Simulation summary

Cs3La2NpSe6 in C2/m was studied in r²SCAN+rVV10, where its ⟨V_Bader⟩(Cs) equals 38.8 Å³, its ⟨V_Bader⟩(La) equals 22.5 Å³, its ⟨V_Bader⟩(Np) equals 22.8 Å³ and its ⟨V_Bader⟩(Se) equals 39.6 Å³.
Within r²SCAN+U+rVV10, triclinic manganese vanadium chloride (MnVCl6) in P1, no. 1 is found to have a ⟨V_Bader⟩(Mn) of 9.6 Å³, a ⟨V_Bader⟩(V) of 9.2 Å³ and a ⟨V_Bader⟩(Cl) of 27.9 Å³.
Within r²SCAN, Ca3In2Si4 in C2/m is found to have a ⟨V_Bader⟩(Ca) of 14.9 Å³, a ⟨V_Bader⟩(In) of 24.2 Å³ and a ⟨V_Bader⟩(Si) of 29.3 Å³.
Within r²SCAN+rVV10, monoclinic manganese molybdenum selenide (MnMoSe4) in Cm, no. 8 is found to have a ⟨V_Bader⟩(Mn) of 10.0 Å³, a ⟨V_Bader⟩(Mo) of 13.9 Å³ and a ⟨V_Bader⟩(Se) of 25.5 Å³.